{"formula": "bare molybdenum(110) versus amorphous Ta2O5, OH coverage 4.7 nm⁻²", "case": "initial uptake of MoCl5 after the inhibitor aniline (100 Pa; a layer with a one-molecule gap in each cell wherever it stays), precursor pressure of 10 Pa", "xc": "transition-state theory on optB88-vdW//r2SCAN+rVV10 (no better than guessing on published processes)", "remark": "r2SCAN+rVV10 missed its lab check on sticking probabilities; first steps on ideal surfaces, not a film's selectivity; one patch of a glass that a learned potential made; the slab has a lower form; this approach missed its lab check on selectivity; uptake on Mo(110) may be too high; uptake on Ta2O5 may be too low", "log10 of the Mo(110)/Ta2O5 uptake rate ratio at 400 °C": 2.7, "log10 of the Mo(110)/Ta2O5 uptake rate ratio at 550 °C": 2.9}